First-principles data

MACE-MPA-0 (machine-learned potential) predicts that a substitutional Cl impurity at the Se site (ClSe) in BaCu2Se2 (space group I4/mmm) (1 in 10) has a substitution energy of -0.4 eV. MACE-MPA-0 (machine-learned potential) predicts that a substitutional C impurity at the N site (CN) in Ti3Zn3N (space group Fd-3m) (1 in 4) has a substitution energy of 2.0 eV. PBE+D3(BJ) gives a substitutional As impurity at the Se site (AsSe) (3-fold site) in orthorhombic antimony(III) selenide (1 in 24) a substitution energy of 1.2 eV. MACE-MPA-0 (machine-learned potential) gives As substituting for S (next to 3 Cd and 1 Hg) in CdHgS2 (space group R3m) (1 in 14) a substitution energy of 1.3 eV. PBE+D3(BJ) predicts that a substitutional Cl impurity at the I site (ClI) in α-titanium nitride iodide (1 in 8) has a substitution energy of -0.8 eV. MACE-MPA-0 (machine-learned potential) predicts that a substitutional Cu impurity at the Ni site (CuNi) in CoNiSi4 (space group P4/mmm) (1 in 4) has a substitution energy of 2.0 eV. GGA-PBEsol predicts that Pb substituting for Al in AlBSb2 (space group R3m) (1 in 7) has a substitution energy of 1.5 eV. r²SCAN predicts that substitutional P (PC) in cubic diamond (carbon) (1 in 32) (remark: doubtful) has a substitution energy of 6.2 eV. r2SCAN+D3(BJ) gives a substitutional Hf impurity at the Ti site (HfTi) in ZrTiSe3Te (space group Pm) (1 in 4) a substitution energy of -0.8 eV. DFT-LDA predicts that Cl substituting for S (site 1 of 3) in Mo2S3Se (space group P-3m1) (1 in 18) (remark: doubtful: it includes the strain energy of another functional's geometry) has a substitution energy of 1.0 eV. SevenNet-l3i5 (machine-learned potential) predicts that Sb substituting for Ge (next to 1 Ge, 1 Si and 2 Sn) in Si6Ge3CSn2 (space group P1) (1 in 12) has a substitution energy of 0.5 eV. PET-OMat-S (machine-learned potential) predicts that In substituting for Si (site 6 of 6) in SiGe (space group P1) (1 in 24) has a substitution energy of 0.9 eV. SevenNet-l3i5+D3(BJ) (machine-learned potential) gives a substitutional N impurity at the O site (NO) (next to 6 Zn) in MgZn3O4 (space group R-3m) (1 in 16) a substitution energy of 3.8 eV. SevenNet-0 (machine-learned potential) predicts that a substitutional N impurity at the O site (NO) (site 2 of 5) in ZnPb2SnO5 (space group P3m1) (1 in 20) (remark: doubtful: it includes the strain energy of another functional's geometry) has a substitution energy of 3.3 eV. r²SCAN predicts that a substitutional Pt impurity at the Au site (PtAu) in pyrite-type gold diantimonide (1 in 8) has a substitution energy of -1.3 eV. r2SCAN+D3(BJ)-ATM predicts that a substitutional Sb impurity at the Si site (SbSi) in ScInSi2O7 (space group C2) (1 in 6) (remark: doubtful: it includes the strain energy of another functional's geometry) has a substitution energy of 6.8 eV.